r²SCAN gives the (0001) surface plane of corundum-type Ga2O3 (4.5-Å-thick slab) a mean NN distance of 1.825 angstrom, a film thickness measured between the outermost atomic centers of 2.833 angstrom and a minimum atomic pair distance r_min of 1.788 angstrom.
PET-OMat-S (machine-learned potential) predicts that Ca1 La2 Pd1 Pt2 Sn3 (space group #38) has a min. optical phonon freq. at Γ (imag. as negative) of 69.82 cm-1.
r2SCAN+rVV10 gives an atomically thin sheet of Mo2 Se1 Te3 (space group #8) (thickness of 3 layers) (remark: doubtful) an E_vac − E_CBM of 4.60 eV.
GGA-PBEsol gives S4 Sn1 Zn3 (space group #215) (remark: doubtful: the gap is so narrow that the bands may be inverted) an electron effective mass of 0.37 mₑ.
SevenNet-0 (machine-learned potential) gives the (110) surface plane of Pt5 Ti3 (space group #123) (4.7-Å-thick slab) a specific surface energy of 0.99 J m-2.
PET-OMat-S (machine-learned potential) gives Rb2Cu2Mn2TeS3 (space group C2) (remark: not the ground state) a heat of formation of -0.66 eV atom⁻¹.
HSE06 gives a neutral chromium vacancy (VCr) in Au3 Cr1 (space group #139) (32-atom simulation cell, Au-rich chemical potentials) (remark: doubtful: it includes the strain energy of another functional's geometry) a formation energy of 0.51 eV.
HSE06 gives TaNi2P2 (space group P-3m1) a computed bandgap energy of 0.00 eV.
HSE06 predicts that CaIn2SnTe4 (space group P2/m) has a near-Fermi-level density of states (DOS, window half-width ≈ 0.4 eV) of 0.382 states/eV per atom.
PET-OMat-S (machine-learned potential) gives a neutral hafnium vacancy (VHf) in Hf1 Mo1 N4 Zr2 (space group #156) (32-atom supercell, referenced to the pure elements) a formation energy of 2.12 eV.
GGA-PBEsol predicts that the (110) surface plane of H1 Hf1 N1 (space group #216) (7.0-Å-thick slab) has an IP of 4.45 eV.
Experiment gives Nb2 O5 (phase not stated) a formation enthalpy of -2.868 eV/atom (298 K). GGA-PBEsol gives Nb2 O5 (space group #55) a heat of formation of -2.69 eV atom⁻¹.
BEEF-vdW gives Au1 Ga2 Mg11 Zn2 (space group #1) (near pair) a near-Fermi-level density of states (DOS, window half-width ≈ 0.4 eV) of 0.373 states/eV per atom.
GGA-PBEsol gives a neutral vanadium-on-platinum antisite (site 5 of 5) in Mo1 Pt14 V1 (space group #123) (calculated in a cell of 32 atoms) a near-Fermi-level density of states (DOS, window half-width ≈ 0.4 eV) of 0.971 states/eV per atom, a spin polarization near the Fermi level of 6.69 %, a total spin magnetic moment of the cell of 0.878 μ_B and a maximum local spin moment of 0.513 μ_B.
In experiments on CaTe (Fm-3m), the bulk modulus is 42 GPa (NaCl type, mean cation polyhedral modulus, equals crystal's by symmetry). GGA-PBEsol gives B1 CaTe a bulk modulus B of 41 GPa.
HSE06 predicts that Hf1 O6 Sr2 Ti1 (space group #12) has an a-axis length of 9.760 angstrom, a unit cell dimension b of 5.647 angstrom and a c of 5.668 angstrom.